Computed values

[DFT-r2SCAN] SnCdGeAsP (P1, No. 1): σ_abs/V for a small spherical nanoparticle in water at λ = 400–700 nm = 7.1 μm²/μm³, σ_abs/V for a small spherical nanoparticle in water at λ = 700–1350 nm = 1.8 μm²/μm³
[DFT-r2SCAN] Ga₂Zn₄Y₃ (C2/m, No. 12): stiffness matrix element C44 = 64.2 GPa, stiffness matrix element C55 = 41.3 GPa, stiffness matrix element C66 = 64.7 GPa, stiffness matrix element C15 = -19.4 GPa, stiffness matrix element C25 = 6.8 GPa, stiffness matrix element C35 = -21.1 GPa